threefold-coordinated Ge defect (bonded to three Ge) to which F is added, near the interface of GeO₂ on (001)-oriented Ge, 1.5 Å into the Ge from interface 2
functional: HISS
remark: one site in one model; shallow levels aren't counted; a lower structure may be missing
charge state stable for all Fermi levels in the Ge band gap: 0.00 e